SbS₆IF₆ (#13) | r²SCAN+rVV10 | computed band gap 1.78 eV
SnP₂Se₆ (#146) | HSE | computed band gap 1.35 eV
gallium bismuthide (#63) | HSE | computed band gap 0.00 eV
Y₆Zn₂₃C (#225) | r²SCAN | computed band gap 0.00 eV
MgCd₂ZnSe₄ (#82) | GW (G₀W₀@r²SCAN) | computed band gap 2.58 eV
Y₂CClF (#156) | HSE | computed band gap 2.03 eV
AcCoPH (#129) | HSE | computed band gap 0.00 eV
ZnMn₃O₆ (#14) | r²SCAN+U | computed band gap 1.14 eV
Pd8In2S (Immm) | HSE | computed band gap 0.00 eV
BaSr₂ZnO₄ (#63) | HSE | computed band gap 4.34 eV
Pr(NO3)3·6H2O (P-1) | HSE (remark: 4f levels left out) | computed band gap 5.36 eV
Cs5AgO2Se (P4/mmm) | HSE | computed band gap 2.36 eV